formula & symmetry & case & method & result & experiment \\
\hline
VNbN2 & P321 & on the lattice of TaNbN2 & GGA-PBEsol & N(E) within ~0.4 eV of E_F 0.307 states/eV per atom & - \\
Hf4Zr4C3N5 & Cm & [100], [010] shear strain component = +5.4% & vdW-DF-C09 & N(E) within ~0.4 eV of E_F 0.259 states/eV per atom; E_strained − E_unstrained 23.55 meV per atom; shear stress τ 11.62 GPa & - \\
ZrTi5N6 & C2/m & - & PBE+SOC & N(E) within ~0.4 eV of E_F 0.426 states/eV per atom & - \\
ordered Si1.5Sn0.25Ge0.25C & P1 & -0.5% (001) biaxial strain & r²SCAN & N(E) within ~0.4 eV of E_F 0.183 states/eV per atom; E_strained − E_unstrained 0.566 meV per atom; average of the two in-plane principal stresses (tension taken as positive) -1.299 GPa & - \\
Fe & I4/mmm & - & GGA-PBEsol & N(E) within ~0.4 eV of E_F 1.329 states/eV per atom; highest spin magnetic moment among all atomic sites 1.267 μB & Fe (γ (fcc), Fm-3m): ordered moment = 0.7 μB (for Fe, approximate, metastable γ-Fe at low temperature) \\
InAlSb2 & Cm & +1% uniaxial strain along [010] & GGA-PBEsol & N(E) within ~0.4 eV of E_F 0.525 states/eV per atom; E_strained − E_unstrained 0.365 meV per atom; σ (uniaxial, tension positive) 0.375 GPa & - \\
WMoN2 & P3m1 & +2.4% biaxial strain in the (0001) plane, other dimensions held & GGA-PBE & N(E) within ~0.4 eV of E_F 0.751 states/eV per atom; E_strained − E_unstrained 21.50 meV per atom; average of the two in-plane principal stresses (tension taken as positive) 11.29 GPa & - \\
FeTe & Cmcm & - & TPSS & N(E) within ~0.4 eV of E_F 1.019 states/eV per atom; highest spin magnetic moment among all atomic sites 0.895 μB & FeTe (P4/nmm): ordered moment = 2.3 μB (for Fe, approximate) \\
GaB5N5As & P3m1 & in the GaB5N5P lattice & DFT-LDA & N(E) within ~0.4 eV of E_F 0.276 states/eV per atom & - \\
ZrTaW2Si8 & C222 & -3% strain applied along the [100] axis & WC & N(E) within ~0.4 eV of E_F 0.380 states/eV per atom & - \\
Al4ZrC4 & P-3m1 & - & r²SCAN & N(E) within ~0.4 eV of E_F 0.104 states/eV per atom & - \\
ordered Zr0.5Ti0.5N & C2/m & -3% strain applied along the [001] axis & r²SCAN & N(E) within ~0.4 eV of E_F 0.378 states/eV per atom; E_strained − E_unstrained 12.51 meV per atom; σ (uniaxial, tension positive) -12.32 GPa & - \\
Ti2TaVO8 & Pmm2 & [100], [001] shear strain component = +4.5% & WC & N(E) within ~0.4 eV of E_F 0.297 states/eV per atom; DOS spin polarization near E_F 51.32 %; highest spin magnetic moment among all atomic sites 1.276 μB & - \\
RuCo3Si8 & C2/m & pressure: 3 GPa & GGA-PBE & N(E) within ~0.4 eV of E_F 0.422 states/eV per atom & - \\
Zr2Al3C4 & P6_3/mmc & - & GGA-PBE & N(E) within ~0.4 eV of E_F 0.113 states/eV per atom & - \\
RuCo2NiSi8 & P2/m & - & SCAN & N(E) within ~0.4 eV of E_F 0.312 states/eV per atom & - \\